Simulation summary

At the MACE-MPA-0 (machine-learned potential) level, Co2Pt2Ni3 in Cmmm (remark: without LO-TO splitting) shows a top zone-centre optical mode of 284 cm⁻¹.
According to TM, Fe<sub>3</sub>CoPt<sub>2</sub> in No. 10 ((010) plane strained biaxially by -1.2%) has a calculated electronic band gap of 0.00 eV.